BaCaSr2Au8 [C2/m]
functional: PET-OMat-S (machine-learned potential)
remark: doubtful: the cell and its end members may not have kept one structure
mixing energy relative to BaSrAu4 and CaSrAu4 in the Immm structure: 12.07 meV/atom